Computed values

Ag1 Al2 Li1 Se3 Te1 (#1) was studied in hybrid DFT (HSE06) (remark: doubtful: it includes the strain energy of another functional's geometry), where its energy of mixing ΔE_mix (reference states: Li₂Al₂Se₃Te and Ag₂Al₂Se₃Te, both in space group C2) equals -2.469 meV atom⁻¹.